Simulation summary

KNaTiO₃ in C2/c | HSE06 | theoretical VBM–CBM gap: 5.44 eV